DFT results

[rev-vdW-DF2] C2H6 adsorbed on Mo/Si-terminated tetragonal MoSi2(110) (remark: this method missed its lab check on binding energies): harmonic free energy of adsorption at 10 Pa and 200 °C = 0.65 eV, harmonic free energy of adsorption at 10 Pa and 300 °C = 0.86 eV, harmonic free energy of adsorption at 10 Pa and 400 °C = 1.06 eV
[rev-vdW-DF2] Al(N(CH3)2)Br2 bound to the Al termination of γ-TiAl(110) (remark: this method missed its lab check on binding energies): harmonic free energy of adsorption at 10 Pa and 200 °C = -1.06 eV, harmonic free energy of adsorption at 10 Pa and 300 °C = -0.77 eV, harmonic free energy of adsorption at 10 Pa and 400 °C = -0.49 eV
[r2SCAN+rVV10//rev-vdW-DF2] SiH3OCH(CH2N(CH3)2)(CH3) adsorbed on Ni-terminated δ-Ni2Si(100) (axes b < a < c) (remark: the same calculation in rev-vdW-DF2 missed its lab check on binding energies; some starts fell apart, so it may be short-lived): harmonic free energy of adsorption at 10 Pa and 200 °C = -2.02 eV, harmonic free energy of adsorption at 10 Pa and 300 °C = -1.71 eV, harmonic free energy of adsorption at 10 Pa and 400 °C = -1.40 eV
[r2SCAN+rVV10//rev-vdW-DF2] CoCp2 adsorbed on Co/Si-terminated CoSi(100) (remark: the same calculation in rev-vdW-DF2 missed its lab check on binding energies; the energy of spin polarization is rev-vdW-DF2's; the slab's lower magnetic state isn't used): harmonic free energy of adsorption at 10 Pa and 200 °C = 0.10 eV, harmonic free energy of adsorption at 10 Pa and 300 °C = 0.38 eV, harmonic free energy of adsorption at 10 Pa and 400 °C = 0.66 eV
[rev-vdW-DF2] AlH2(Me-amd) adsorbed on Al/Sc-terminated Al3Sc(111), Me-amd: N,N'-dimethylacetamidinate (remark: this method missed its lab check on binding energies; some starts fell apart, so it may be short-lived): harmonic free energy of adsorption at 10 Pa and 200 °C = 0.15 eV, harmonic free energy of adsorption at 10 Pa and 300 °C = 0.50 eV, harmonic free energy of adsorption at 10 Pa and 400 °C = 0.84 eV
[rev-vdW-DF2] Cl adatom on Rh(111) (remark: this method missed its lab check on binding energies): harmonic free energy of adsorption at 10 Pa and 200 °C = -2.59 eV, harmonic free energy of adsorption at 10 Pa and 300 °C = -2.38 eV, harmonic free energy of adsorption at 10 Pa and 400 °C = -2.17 eV
[rev-vdW-DF2] adsorbed Co(CH2CHCH2)(CO)3 on Si-terminated CoSi2(111) (remark: this method missed its lab check on binding energies; an adsorbed state has a lower form, perhaps behind a barrier): harmonic free energy of adsorption at 10 Pa and 200 °C = 0.77 eV, harmonic free energy of adsorption at 10 Pa and 300 °C = 1.03 eV, harmonic free energy of adsorption at 10 Pa and 400 °C = 1.29 eV
[r2SCAN+rVV10//rev-vdW-DF2] fluorine adatom on the (100) face of TiN with both nitrogen and titanium in the terminating layer (remark: the same calculation in rev-vdW-DF2 missed its lab check on binding energies): harmonic free energy of adsorption at 10 Pa and 200 °C = -4.52 eV, harmonic free energy of adsorption at 10 Pa and 300 °C = -4.31 eV, harmonic free energy of adsorption at 10 Pa and 400 °C = -4.11 eV
[rev-vdW-DF2] CoCp2 adsorbed on Co(0001) (remark: this method missed its lab check on binding energies): harmonic free energy of adsorption at 10 Pa and 200 °C = -0.02 eV, harmonic free energy of adsorption at 10 Pa and 300 °C = 0.25 eV, harmonic free energy of adsorption at 10 Pa and 400 °C = 0.52 eV
[rev-vdW-DF2] adsorbed MoF4 on Si-terminated Mo5Si3(110) (remark: this method missed its lab check on binding energies): harmonic free energy of adsorption at 10 Pa and 200 °C = -1.08 eV, harmonic free energy of adsorption at 10 Pa and 300 °C = -0.77 eV, harmonic free energy of adsorption at 10 Pa and 400 °C = -0.47 eV
[r2SCAN+rVV10//rev-vdW-DF2] CH3Cl adsorbed on Cu(111) (remark: the same calculation in rev-vdW-DF2 missed its lab check on binding energies): harmonic free energy of adsorption at 10 Pa and 200 °C = 0.58 eV, harmonic free energy of adsorption at 10 Pa and 300 °C = 0.78 eV, harmonic free energy of adsorption at 10 Pa and 400 °C = 0.98 eV
[optB88-vdW//rev-vdW-DF2] adsorbed Si3H8 on Ni–Si-terminated NiSi(010) (lattice constants ordered b < a < c) (remark: the same calculation in rev-vdW-DF2 missed its lab check on binding energies; an adsorbate has partly split; some starts fell apart, so it may be short-lived): harmonic free energy of adsorption at 10 Pa and 200 °C = -0.12 eV, harmonic free energy of adsorption at 10 Pa and 300 °C = 0.17 eV, harmonic free energy of adsorption at 10 Pa and 400 °C = 0.46 eV